First-principles data

La2Pt4CuSn3 (#115)
functional: r2SCAN
ΔE_f: -0.9 eV atom⁻¹

Y2Co12Si7 (#174)
functional: r2SCAN
ΔE_f: -0.5 eV atom⁻¹

CaLaCuTeS2 (#63)
functional: r2SCAN+rVV10
ΔE_f: -1.7 eV atom⁻¹

Na3MnH7 (Fmm2)
functional: r2SCAN
ΔE_f: -0.2 eV atom⁻¹